Calculated properties

Q: What does DFT-r2SCAN give for palladium copper antimonide (Pd$_4$CuSb$_2$) (space group P4/mmm, #123)?
A: The C$_{abs}$/V of a small sphere in water (400–700 nm) is 30 μm²/μm³ and the C$_{abs}$/V of a small sphere in water (700–1350 nm) is 4.9 μm²/μm³.

Task: estimate the DFT-r2SCAN result for ScNiPtZn intermetallic (space group F$\bar{4}$3m, #216).
Answer: C$_{abs}$/V of a small sphere in water (400–700 nm) 23 μm²/μm³ and C$_{abs}$/V of a small sphere in water (700–1350 nm) 6.1 μm²/μm³

Q: What does DFT-r2SCAN give for Sr$_5$Zn$_6$ intermetallic (space group Cmmm, #65)?
A: The C$_{abs}$/V of a small sphere in water (400–700 nm) is 44 μm²/μm³ and the C$_{abs}$/V of a small sphere in water (700–1350 nm) is 5.5 μm²/μm³.

Q: What does DFT-r2SCAN give for Y$_5$Ag$_4$Al intermetallic (space group P4/mmm, #123)?
A: The C$_{abs}$/V of a small sphere in water (400–700 nm) is 26 μm²/μm³ and the C$_{abs}$/V of a small sphere in water (700–1350 nm) is 7.8 μm²/μm³.

Q: What does DFT-r2SCAN give for yttrium indium tin nitride (Y$_4$InSnN) (space group Cmcm, #63)?
A: The C$_{abs}$/V of a small sphere in water (400–700 nm) is 20 μm²/μm³ and the C$_{abs}$/V of a small sphere in water (700–1350 nm) is 4.9 μm²/μm³.

Task: estimate the DFT-r2SCAN result for CaYPt2Ga4 (space group Amm2).
Answer: C$_{abs}$/V of a small sphere in water (400–700 nm) 18 μm²/μm³ and C$_{abs}$/V of a small sphere in water (700–1350 nm) 6.5 μm²/μm³

Q: What does r2SCAN+U give for Ruddlesden-Popper BaGd$_2$Mn$_2$O$_7$ (space group P4$_2$/mnm, #136)?
A: The C$_{abs}$/V of a small sphere in water (400–700 nm) is 10 μm²/μm³ and the C$_{abs}$/V of a small sphere in water (700–1350 nm) is 16 μm²/μm³.

Task: estimate the DFT-r2SCAN result for CaYAuZn intermetallic (space group F$\bar{4}$3m, #216).
Answer: C$_{abs}$/V of a small sphere in water (400–700 nm) 27 μm²/μm³ and C$_{abs}$/V of a small sphere in water (700–1350 nm) 8.1 μm²/μm³

Q: What does DFT-r2SCAN give for Au$_4$Ga$_2$Sn intermetallic (space group Cmmm, #65)?
A: The C$_{abs}$/V of a small sphere in water (400–700 nm) is 12 μm²/μm³ and the C$_{abs}$/V of a small sphere in water (700–1350 nm) is 2.0 μm²/μm³.

Task: estimate the DFT-r2SCAN result for Zr$_2$Pd$_2$Ag intermetallic (space group P4/mbm, #127).
Answer: C$_{abs}$/V of a small sphere in water (400–700 nm) 16 μm²/μm³ and C$_{abs}$/V of a small sphere in water (700–1350 nm) 6.7 μm²/μm³

Task: estimate the DFT-r2SCAN result for Mg$_6$PdPt$_2$ intermetallic (space group P$\bar{3}$m1, #164).
Answer: C$_{abs}$/V of a small sphere in water (400–700 nm) 25 μm²/μm³ and C$_{abs}$/V of a small sphere in water (700–1350 nm) 3.3 μm²/μm³

Task: estimate the DFT-r2SCAN result for Y$_3$Mg$_7$Ir$_4$ intermetallic (space group C2/m, #12).
Answer: C$_{abs}$/V of a small sphere in water (400–700 nm) 16 μm²/μm³ and C$_{abs}$/V of a small sphere in water (700–1350 nm) 4.7 μm²/μm³

Q: What does DFT-r2SCAN give for Ba$_2$Pd$_3$PtIn$_4$ intermetallic (space group P$\bar{4}$m2, #115)?
A: The C$_{abs}$/V of a small sphere in water (400–700 nm) is 32 μm²/μm³ and the C$_{abs}$/V of a small sphere in water (700–1350 nm) is 4.8 μm²/μm³.

Q: What does DFT-r2SCAN give for PdCuAu (space group Cmcm)?
A: The C$_{abs}$/V of a small sphere in water (400–700 nm) is 20 μm²/μm³ and the C$_{abs}$/V of a small sphere in water (700–1350 nm) is 5.3 μm²/μm³.

Q: What does DFT-r2SCAN give for Zr$_6$CoZn intermetallic (space group I4/mmm, #139)?
A: The C$_{abs}$/V of a small sphere in water (400–700 nm) is 14 μm²/μm³ and the C$_{abs}$/V of a small sphere in water (700–1350 nm) is 4.5 μm²/μm³.

Q: What does DFT-r2SCAN give for LaYPt10 (space group Pmmm)?
A: The C$_{abs}$/V of a small sphere in water (400–700 nm) is 14 μm²/μm³ and the C$_{abs}$/V of a small sphere in water (700–1350 nm) is 4.0 μm²/μm³.

Q: What does DFT-r2SCAN give for LaGeSi (space group Immm, #71)?
A: The C$_{abs}$/V of a small sphere in water (400–700 nm) is 16 μm²/μm³ and the C$_{abs}$/V of a small sphere in water (700–1350 nm) is 5.6 μm²/μm³.

Task: estimate the DFT-r2SCAN result for Ni2Ru2Ir (space group P21/m).
Answer: C$_{abs}$/V of a small sphere in water (400–700 nm) 7.0 μm²/μm³ and C$_{abs}$/V of a small sphere in water (700–1350 nm) 2.2 μm²/μm³

Q: What does DFT-r2SCAN give for Pt4Cu3 (space group C2/m)?
A: The C$_{abs}$/V of a small sphere in water (400–700 nm) is 15 μm²/μm³ and the C$_{abs}$/V of a small sphere in water (700–1350 nm) is 2.8 μm²/μm³.

Q: What does DFT-r2SCAN give for BaSr$_3$Al$_8$ intermetallic (space group P3m1, #156)?
A: The C$_{abs}$/V of a small sphere in water (400–700 nm) is 17 μm²/μm³ and the C$_{abs}$/V of a small sphere in water (700–1350 nm) is 5.2 μm²/μm³.

Task: estimate the DFT-r2SCAN result for Ti4GaC2 (space group Cmcm).
Answer: C$_{abs}$/V of a small sphere in water (400–700 nm) 13 μm²/μm³ and C$_{abs}$/V of a small sphere in water (700–1350 nm) 5.9 μm²/μm³

Q: What does DFT-r2SCAN give for Mg$_2$Rh$_3$Sn$_2$ intermetallic (space group R3m, #160)?
A: The C$_{abs}$/V of a small sphere in water (400–700 nm) is 25 μm²/μm³ and the C$_{abs}$/V of a small sphere in water (700–1350 nm) is 6.5 μm²/μm³.

Q: What does DFT-r2SCAN give for Sc$_3$RuIr$_2$ intermetallic (space group P$\bar{3}$m1, #164)?
A: The C$_{abs}$/V of a small sphere in water (400–700 nm) is 19 μm²/μm³ and the C$_{abs}$/V of a small sphere in water (700–1350 nm) is 5.3 μm²/μm³.

Task: estimate the DFT-r2SCAN result for Co3Al3Si (space group R-3m).
Answer: C$_{abs}$/V of a small sphere in water (400–700 nm) 24 μm²/μm³ and C$_{abs}$/V of a small sphere in water (700–1350 nm) 8.0 μm²/μm³